Simulation summary

O vacancy near the interface of amorphous Al₂O₃ on one-layer WSe₂, 1.7 Å into the amorphous Al2O3 from interface 1, total charge 0, reaction: the O vacancy + H2 → 2 H on its cations by r2SCAN+rVV10 (remark: one path at one site in one model; may include a change elsewhere in the stack; not checked against measurements) => forward energy barrier 0.93 eV, reverse barrier 1.80 eV, reaction energy, ΔE -0.87 eV
O vacancy with one H inside, in amorphous InSiO (cation ratio In:Si = 14:1), site-averaged by HSE06 (relaxed in HSE06) (remark: a learned potential made the glass; not checked against measurements; in r2SCAN it would probably ionise first at some sites) => minimum one-step migration barrier of H from a metal cation to a lattice oxygen, giving OH, in the +1 charge state 1.07 eV, Ea,min of a single metal-to-metal H hop, q = +1 1.48 eV
Ta4N5 (I4/m), Sn migration by the interstitial mechanism by RPBE on r2SCAN geometries (remark: not checked against measurements) => diffusion barrier along [001] 4.62 eV, Em (3D), upper bound 5.06 eV, transition-state solution energy of Sn, highest saddle, vs. elemental bulk Sn 10.18 eV
sphalerite ZnTe, iron substitutional on zinc, net spin moment: 4 μB for charge 0, 3 μB for charge -1 by HISS => mass-weighted displacement ΔQ between charge states 0 and -1 1.85 amu^½ Å, largest atom displacement on changing charge state, 0/-1 0.05 Å
β-Si3N4(0001) with 6.0 NH2 and 6.0 NH per nm², band of the Si-N stretch of NH2 bonded to Si (mixed with the motion of the slab's own bonds; 2 modes per cell) at the reacting site after the step N-H* + RuCp2 → N-Ru(C5H5)* + CpH, 1.5 nm² cell by DFT-PBEsol (remark: not checked against measurements; the product may have lower forms; rough, from few k-points) => in-plane infrared intensity Ix + Iy per cell 190 km/mol
NbH₂F₃···AlH₂F product complex formed by gas-phase ligand exchange between NbHF₄ and AlH₃, spin multiplicity 1 by ωB97M-V//ωB97X-D3(BJ) (remark: not checked against measurements) => H − H(separated reactants) at 298 K -168.2 kJ mol⁻¹
bare hexagonal La2O3(0001), Cl atom (in Cl4Si2; bonded to Si; one of 2 alike) of reacted Si2Cl6 (split into Cl4Si2 (on La and O) and 2 × Cl (on La)), coverage 0.83 per nm² by r2SCAN ΔSCF on r2SCAN+rVV10 geometries (remark: not checked against measurements; other products may be lower; a little less sure, as it converged slowly) => Cl 2p3/2 BE shift (reference: Cl attached to Si in Si₂Cl₆ vapor) -2.27 eV, Cl 2p3/2 BE shift due to final-state effects, referenced to Cl bound to Si in Si₂Cl₆ vapor -0.95 eV
TaC (Fm-3m), free-standing 0.47 nm thick (110) film, 3 atomic layers, 300 K, current along [1-10] by PBEsol on rescaled r2SCAN geometries (remark: not checked against measurements) => conductance per unit width in the ballistic limit (Fermi energy shifted by -0.2 eV) 6.63 G₀/nm, conductance per unit width in the ballistic limit (Fermi energy shifted by -0.1 eV) 6.75 G₀/nm, conductance per unit width in the ballistic limit (Fermi energy shifted by +0.1 eV) 5.85 G₀/nm, conductance per unit width in the ballistic limit (Fermi energy shifted by +0.2 eV) 6.26 G₀/nm
α-Al₂O₃, arsenic substitutional on oxygen, net spin moment: 1 μB for charge 0, 0 μB for charge -1 by HISS (remark: such values missed their lab check) => reorganization energy in charge state 0, from the optimized geometry of charge state -1 1.22 eV, Huang–Rhys factor S for relaxation in charge state 0 from the geometry of charge state -1 17, effective mode energy in charge state 0, one-dimensional 0/-1 configuration coordinate 63 meV, reorganization energy in charge state -1, from the optimized geometry of charge state 0 1.24 eV, Huang–Rhys factor S for relaxation in charge state -1 from the geometry of charge state 0 17, effective mode energy in charge state -1, one-dimensional 0/-1 configuration coordinate 64 meV
W diffusion along the Σ7 (321)[-111] symmetric tilt grain boundary in fcc Ir by DFT-r2SCAN (remark: this method missed its lab check) => Em(W_Ir–V_Ir) along [1̄11] 1.61 eV, Em(W_Ir–V_Ir) along [14̄5] 1.61 eV
gallium zinc oxide (amorphous, 2 Ga per 1 Zn), Ga atom (bonded to 4 O at 1.82 to 1.92 Å) (the lower in coupling of 2 such), defect-free quenched configuration #7 by HSE06 on r2SCAN geometries (remark: such values missed their lab check; a learned potential made the glass) => ⁷¹Ga quadrupole coupling constant (C_Q) -15.6 MHz
Mg₃CdTe₄ (P4̄3m), scandium substitutional on cadmium, ordered phase of the alloy by DFT-HSE06 (remark: this method missed its lab check on levels) => zero-phonon line for hole capture in charge state 0 2.15 eV, Franck–Condon relaxation energy on hole trapping by the 0 charge state 0.31 eV, average phonon energy ⟨ħω⟩ for hole trapping at a defect of charge 0 25 meV, HR factor S, lower limit (h⁺ capture, charge state 0) 12.7, classical activation energy for non-radiative capture of a hole by the defect with charge 0 2.68 eV, vertical emission energy for radiative hole capture by the 0 state 1.83 eV
HfO₂(001) (monoclinic, aminated, 3.8 bridging NH₂ + 3.8 bridging OH per nm²), O atom (bonded to H and O, and to Hf of the surface) of intact adsorbed H2O2, θ = 0.95 nm⁻² by HSE06 ΔSCF on r2SCAN+rVV10 geometries (remark: its lab check passed, but had no case like this; the surface is metastable, as it has a lower form; less sure, as electrons probably drifted into a level that the hole pulls down) => O 1s binding energy (referenced to the vacuum level of the adsorbate-free surface, calibrated to one measured line) 538.92 eV, O 1s binding energy shift relative to the substrate peak 4.22 eV
atomic H on Si-terminated PtSi(011) (b < a < c setting) with 7.6 Pt per nm² preadsorbed, simulation cell of 1.58 nm² in the surface plane by rev-vdW-DF2 (remark: this method missed its lab check on clean surfaces; the surface itself rearranges; the layer rearranges into a lower form than its reference) => E_form (ref. H₂(g)) -0.61 eV, E_ads − E_ads(clean surface), positive if weaker 0.03 eV
YAG (Y₃Al₅O₁₂) (Ia3̄d), cadmium substitutional on yttrium, under the most favourable growth conditions for the dopant, Δμ_Cd = -1.42 eV and Δμ_Y = -8.43 eV relative to the elemental phases by r2SCAN with HSE06 band edges + a polaron self-interaction correction (remark: not checked against measurements) => defect formation energy ΔHD,q (q = 0, EF = EV) 1.63 eV
hydrogen loss from adsorbed SiH₂Cl (SiH₂Cl* → SiHCl* + H*) on the Si/Ti-terminated C54-TiSi₂(131) slab with bulk axes a < b < c by rev-vdW-DF2 (remark: not checked against measurements) => ΔrE for separately adsorbed species -0.27 eV
clean Al(111) + 3.6 F/nm², recoil ejection of AlF from the surface, outward-normal kick to the whole AlF group incl. shared ligands, 8 Al-Al and 1 F-Al bonds to the surface, Al 3.72 Å below the highest atom, 0.83 nm² cell, 0 K, single trajectory at 4.942 eV recoil by r2SCAN molecular dynamics => net restoring force F acting on the recoiling AlF at 155.97 fs 0.19 eV/Å, net restoring force F acting on the recoiling AlF at 208.27 fs 0.08 eV/Å
bare (010) β-Ga₂O₃, F atom (in F5W; bonded to W, and to Ga of the surface; F-W 2.06 Å, F-surface Ga 1.90 Å) of reacted WF6 (split into F5W (on Ga and O) and F (on Ga)), θ = 0.73 nm⁻² by r2SCAN+rVV10 (remark: the surface is metastable, as it has a lower form; other products may be lower) => z − z(top heavy atom of the adsorbate-free surface) 1.1 Å
a-HfO₂/a-SiO₂ capacitor with TiN(001) top and bottom electrodes and an extra 1.7 O atoms per nm², O vacancy (2.0 Å into the amorphous SiO2 from the electrode's outer plane; nearest its centre are Si at 1.1 Å, Ti at 1.9 Å and O at 2.2 Å) in a stack by PBEsol on r2SCAN geometries (remark: atoms' shifts narrowly missed their lab check; one small model of the interface; the stack has a lower, rebuilt form) => N 1s ΔBE due to the defect (initial state, single atom, r = 3.0 Å from the defect centre) 0.07 eV, N 1s ΔBE due to the defect (initial state, single atom, r = 3.1 Å from the defect centre) 0.05 eV, average initial-state O 1s BE shift due to the defect for 2 atoms 3.3 Å from its center 0.01 eV, Si 2p ΔBE due to the defect (initial state, single atom, r = 3.3 Å from the defect centre) -0.20 eV, O 1s ΔBE due to the defect (initial state, single atom, r = 3.4 Å from the defect centre) -0.01 eV, Si 2p ΔBE due to the defect (initial state, single atom, r = 3.4 Å from the defect centre) -0.17 eV
Ge-centred dangling bond with Si₂Ge back-bonds near the SiO₂/Si₀.₅Ge₀.₅(001) interface with Si₀.₅Ge₀.₅ at its own relaxed lattice constant, 0.9 Å into the Si0.5Ge0.5 from interface 1, total charge 0, reaction: Ge-H + H′2 → Ge-H′ + HH′ by r2SCAN + transition-state theory with a kT/h prefactor (remark: one path at one site in one model; HSE06 and r2SCAN have different tops; the same calculation in HSE06 missed its lab check) => lg(kf/s⁻¹), ZPE-corrected, at 125 °C -29.6, lg(kf/s⁻¹), ZPE-corrected, at 400 °C -12.0, base-10 logarithm of the reverse rate constant (s⁻¹) including zero-point energy at 125 °C -29.6, base-10 logarithm of the reverse rate constant (s⁻¹) including zero-point energy at 400 °C -12.0
In-Ga-Zn oxide (amorphous, 3:1:2 metal atomic ratio), nearest metal to an H on metal at an O vacancy holding one H (charge -1; with two electrons trapped on metals) by DFT-r2SCAN (remark: such values missed their lab check; a learned potential made the glass; most sites may ionize in a larger cell; most sites are probably less stable than at charge +1) => average absolute value of e²qQ/h (C_Q) for ⁶⁷Zn at 9 such sites occupied by zinc 19.8 MHz, unsigned ⁶⁷Zn QCC (C_Q), min. over 9 Zn sites 9.1 MHz, largest absolute ⁶⁷Zn quadrupole coupling constant C_Q among 9 sites occupied by Zn 27.1 MHz, 1σ scatter of absolute ⁶⁷Zn C_Q values over 9 sites occupied by Zn 6.0 MHz, gallium-71 quadrupolar coupling magnitude C_Q averaged across 4 sites where the atom is gallium 24.4 MHz, absolute ⁷¹Ga C_Q (lowest of 4 sites where that metal is Ga) 21.0 MHz
substitutional aluminum at the Hf site in the 180° polarization domain wall lying on (010) in Pca2_1 HfO₂, tetragonal pattern preserved, polar layers aligned, ε = -1% biaxial ⊥ polar axis, q = -1, site (0, 0, 0) in the non-polar parent cell, 53 Å² of wall per defect, O kept within its cation tetrahedron during wall motion by LDA on r2SCAN+rVV10 geometries (remark: not checked against measurements; may be far too low, as this method favours a form midway through the step) => activation energy for motion of an equal area of pristine domain wall 0.128 eV
homogeneous gas reaction SiCl(CH₃)₃ + O → SiCl(CH₂)(CH₃)₂ + OH (abstraction by O) by ωB97M-V//ωB97X-D3(BJ) (remark: this method missed its lab check on activation energies) => enthalpic barrier at 298 K from infinitely separated reactants along the triplet reaction path 19.6 kJ mol⁻¹
interstitial H near the interface of amorphous La2O3 on amorphous HfO2, 6.3 Å into the amorphous La2O3 from interface 2, bonded to 1 O at charge +1, bonded to 4 La at charge -1 by DFT-r2SCAN (remark: one site in one model; the H stays a proton, with its electrons on the stack's own atoms; its depth differs with its charge; the same calculation in HSE06 missed its lab check) => effective Hubbard correlation energy U of the defect at charge 0 -1.93 eV